{"formula": "PdSnS", "sg": "P213", "case": "at 300 K", "xc": "r²SCAN", "median free path (heat carriers) [nm]": 150, "median speed (heat carriers) [km/s]": 2.3, "median lifetime (heat carriers) [ps]": 62}
{"formula": "orthorhombic MnInCrO4", "sg": "Imma, No. 74", "case": "temperature: 300 K", "xc": "r2SCAN+U", "median free path (heat carriers) [nm]": 180, "median speed (heat carriers) [km/s]": 3.2, "median lifetime (heat carriers) [ps]": 52}